Formula	Symmetry	System	Theory	Result	experiment
Ni₂Cd₃Si	Fd3̄m, cubic	-	DFT (r2SCAN)	average volume per atom 15 Å³ per atom	-
Ti₃Ir₂AlO	Fd3̄m, cubic	-	DFT (PBEsol)	bulk modulus 231 GPa	-
LaNi2Ir3	P6/mmm	(11-21) surface, no spin	DFT (PBEsol)	surface energy per unit area 2.3 J/m²	-
α-Zn₂SiO₄	-	-	r²SCAN+rVV10	splitting between the lowest and next conduction bands at the conduction band minimum 2.99 eV; smallest energy separation to the next band among states near the valence band maximum 0.00 eV; m_h* along the lightest direction 4.83 m_0; largest principal effective mass of holes 5.35 m_0; splitting between the spin-up and spin-down valence band maxima 0.00 eV; energy separation to the next band at the valence band maximum 0.10 eV	-
KMg₃AsTe₂	P6₃/mmc, hexagonal	-	DFT (r2SCAN)	average volume per atom 31 Å³ per atom	-
CsBa₄Hf₂Ta₃O₁₆	P4/mmm, tetragonal	-	DFT (r2SCAN)	theoretical density 7.69 g/cm^3; decomposition energy ΔE_d (compound minus competing phases) 27 meV per atom; E_coh 6.83 eV/atom	-
SiS	Cmcm, orthorhombic	-	r²SCAN+rVV10	G 22 GPa; elastic modulus (E) 54 GPa	-
Y2ThO4ClF	P-3m1	-	DFT (r2SCAN)	average volume per atom 16 Å³ per atom	-
Y₂BiO	P4/nmm, tetragonal	(001) face	DFT (r2SCAN)	E_ad (intact H₂, r2SCAN) -0.17 eV	-
L12 Ag₃Au	Pm3̄m, cubic	(110) face	DFT (r2SCAN)	work function Φ 4.4 eV	-
Ta₂Te₃	C2/m, monoclinic	-	rev-vdW-DF2	theoretical density 9.43 g/cm^3; decomposition energy ΔE_d (compound minus competing phases) -9 meV per atom; DOS at the Fermi level 0.48 per eV per atom	-
Ru₂Ir₂Cu	P3̄m1, trigonal	-	DFT (r2SCAN)	average volume per atom 14 Å³ per atom	-
Pd₈CuAg₅Hg₂	C2/m, monoclinic	-	r²SCAN-L	E_f -0.1 eV/atom	-
NbCuAu₇In	Cm, monoclinic	(113) face	RPBE	hydrogen adsorption energy calculated with the RPBE functional -0.16 eV	-
CaTiO₃	R3c, rhombohedral	-	hybrid DFT (HSE06)	calculated E_g (direct) 4.57 eV; theoretical density 4.00 g/cm^3; decomposition energy ΔE_d (compound minus competing phases) 7 meV per atom	CaTiO3 (Pnma): density 3.98 g/cm³ (298 K); CaTiO3 (orthorhombic perovskite, Pnma): smallest direct gap 3.5 eV (Gamma-Gamma, approximate)
Ba₃NTe	Imma, orthorhombic	-	DFT (r2SCAN)	E_f -1.2 eV/atom	-